First-principles data

Q: What does DFT (PBEsol) give for an ultrathin sheet of MoReTe₄?
A: The ⟨dNN⟩ is 2.682 angstrom, the geometric thickness (center to center of the outermost atoms) is 4.029 angstrom, the unit-cell parameter a is 3.359 angstrom, the b lattice parameter is 6.177 angstrom and the mean distance between the tellurium site and the 3 closest atoms is 2.724 angstrom.

Task: estimate the Stillinger-Weber (force field) result for ordered Hg₀.₅Zn₀.₅S₀.₅Se₀.₅ in P3m1 (+0.5% isotropic strain within the (112̄0) plane).
Answer: cell volume per atom 23.9 Å³ per atom

Q: What does r2SCAN meta-GGA give for ordered In₀.₅Ga₀.₅S₀.₅Te₀.₅ in Pm (+2.4% equibiaxial strain in (001), other strain components zero)?
A: The mh* (harmonic average over directions) is 1.512 mₑ.

Task: estimate the DFT (PBE) result for TiGeO₄ in Cmmm (remark: without LO-TO splitting).
Answer: highest phonon wavenumber at q = 0 (without LO–TO splitting) 772 cm^-1

Task: estimate the DFT (PBE) result for ordered In₀.₅Ga₀.₅P in P3m1.
Answer: computed band-gap energy 0.57 eV
When In0.5Ga0.5P (alloy, F-43m) is measured, the band gap is 1.9 eV (298 K, direct, random alloy (disordered Ga/In)).

Task: estimate the DFT-LDA result for PbSiCO in P3m1.
Answer: E_f -0.50 eV atom⁻¹

Q: What does GW (G0W0 from PBE) give for LaSc4InN6 in C2/m?
A: The computed minimum direct band gap is 2.285 eV.

Q: What does PBEsol+D3(BJ)-ATM+SOC give for InTaSe₄ in Cmmm (remark: doubtful: it includes the strain energy of another functional's geometry)?
A: The E_f is -0.38 eV atom⁻¹.

Task: estimate the DFT (PBE) result for FePt (iron platinum) in Pm3̄m (at the lattice parameters of FeCo).
Answer: ⟨dNN⟩ 2.461 angstrom and mean distance between the platinum site and the 8 closest atoms 2.461 angstrom

Q: What does PET-MAD-S 1.6 (machine-learned potential) give for ordered Mg₃As₁.₅P₀.₅ in R3̄m?
A: The lowest q = 0 optical phonon frequency ν_opt (minus sign if imaginary) is -39.86 cm^-1.

Task: estimate the PET-OMat-S (machine-learned potential) result for PbCdSeTe in R3m (+0.8% uniaxial strain along [0001]).
Answer: lowest q = 0 optical phonon frequency ν_opt (minus sign if imaginary) 43.04 cm^-1

Task: estimate the DFT (PBEsol) result for calcite-type sodium nitrate (applied [0001]–[112̄0] shear of +0.75%) (remark: doubtful).
Answer: conduction-band effective mass 2.35 mₑ